* clean AlAs(110), gain peak (mostly the umbrella of CH3 bonded to C; the lower in wavenumber of 2 such) in the infrared difference spectrum (after less before, reacting groups only, field normal to the surface, 20 cm-1 line width) of the step AsH2C(CH3)3(g) → AsHC(CH3)3* + H* (at two bonded surface atoms (bare Al and bare As)), 1.4 nm² cell: r2SCAN+rVV10 (remark: not checked against measurements; the product may have lower forms) infrared intensity per cell of a single line as high as the gain peak 2.0 km/mol
* alpha-cristobalite SiO₂ (101) surface carrying 4.9 × 10¹⁴ single silanols/cm², gain peak (mostly the O-H stretch of hydrogen-bonded OH bonded to Si; the lower in wavenumber of 2 such) in the infrared difference spectrum (after less before, reacting groups only, field normal to the surface, 20 cm-1 line width) of the step O-H* + SiPh(OMe)3 → O-SiPh(OMe)2* + MeOH, 1.6 nm² cell: r2SCAN+rVV10 (remark: not checked against measurements; the product may have lower forms) infrared intensity per cell of a single line as high as the gain peak 250 km/mol
* hydroxylated α-Al₂O₃(0001) surface with 15.3 bridging OH groups per nm², gain peak (mostly the O-H stretch of weakly hydrogen-bonded OH bonded to two Al) in the infrared difference spectrum (after less before, reacting groups only, field normal to the surface, 20 cm-1 line width) of the step O-H* + SiMe3Cl → O-SiMe3* + HCl, 1.4 nm² cell: r2SCAN+rVV10 (remark: not checked against measurements; the product may have lower forms) infrared intensity per cell of a single line as high as the gain peak 160 km/mol
* β-Si₃N₄(0001) with 6.0 NH₂/nm² and 6.0 NH/nm², gain peak (mostly the scissor of NH2 bonded to Si) in the infrared difference spectrum (after less before, reacting groups only, field normal to the surface, 20 cm-1 line width) of the step N-H* + HfCp(NMe2)3 → N-Hf(C5H5)(NMe2)2* + HNMe2, 1.5 nm² cell: r2SCAN+rVV10 (remark: not checked against measurements; the product may have lower forms) infrared intensity per cell of a single line as high as the gain peak 9.3 km/mol
* otherwise H-covered Si(001)-2×1, with its top layer of Ge, gain peak (mostly the antisymmetric stretch of H bonded to B and Ge) in the infrared difference spectrum (after less before, reacting groups only, field normal to the surface, 20 cm-1 line width) of the step B2H6(g) → BH3* + BH3(g) (at the two atoms of one dimer (bare Ge and bare Ge)), 2.4 nm² cell: r2SCAN+rVV10 (remark: not checked against measurements; this method's intensities are noisy on Si and Ge, and weak ones by twofold or more; the product may have lower forms) infrared intensity per cell of a single line as high as the gain peak 8.5 km/mol
* hydroxylated (1̄11)-oriented monoclinic HfO₂ surface with 2.3 × 10¹⁴ terminal and 2.3 × 10¹⁴ bridging OH per cm², gain peak (mostly the bend of CH bonded to two C; the highest in wavenumber of 3 such) in the infrared difference spectrum (after less before, reacting groups only, field normal to the surface, 20 cm-1 line width) of the step OH* + aniline → NHPh* + H2O, 1.3 nm² cell: r2SCAN+rVV10 (remark: not checked against measurements; the product may have lower forms) infrared intensity per cell of a single line as high as the gain peak 17 km/mol
* (101̄0) surface of AlN with one NH₂ group bonded to each outermost aluminum and one hydrogen atom to each outermost nitrogen, gain peak (mostly the antisymmetric deformation of CH3 bonded to N; the lower in wavenumber of 2 such) in the infrared difference spectrum (after less before, reacting groups only, field normal to the surface, 20 cm-1 line width) of the step N-H* + Hf(NMe2)4 → N-Hf(NMe2)3* + HNMe2, 0.9 nm² cell: r2SCAN+rVV10 (remark: not checked against measurements; noisy force constants; the product may have lower forms) infrared intensity per cell of a single line as high as the gain peak 5.3 km/mol
* Ge(100)-(2×1), with one OH and one H on each dimer, and every OH on the same side of the row, gain peak (mostly the antisymmetric deformation of CH3 bonded to C) in the infrared difference spectrum (after less before, reacting groups only, field normal to the surface, 20 cm-1 line width) of the step O-H* + Hf(NEtMe)4 → O-Hf(NEtMe)3* + HNEtMe, 1.3 nm² cell: r2SCAN+rVV10 (remark: not checked against measurements; this method's intensities are noisy on Si and Ge, and weak ones by twofold or more; the product may have lower forms) infrared intensity per cell of a single line as high as the gain peak 15 km/mol
* diamond(111), with one H on each top C atom, gain peak (mostly the bend of CH bonded to three C) in the infrared difference spectrum (after less before, reacting groups only, field normal to the surface, 20 cm-1 line width) of the step C-H* + SiMe3(NMe2) → C-SiMe3* + HNMe2, 0.9 nm² cell: r2SCAN+rVV10 (remark: not checked against measurements; the product may have lower forms) infrared intensity per cell of a single line as high as the gain peak 15 km/mol
* bare Mo(110), gain peak (mostly the antisymmetric deformation of CH3 bonded to C) in the infrared difference spectrum (after less before, reacting groups only, field normal to the surface, 20 cm-1 line width) of the step EtSH → SEt* + H* (EtSH dissociates at a bond to H), 1.1 nm² cell: r2SCAN+rVV10 (remark: not checked against measurements; the product may have lower forms) infrared intensity per cell of a single line as high as the gain peak 2.4 km/mol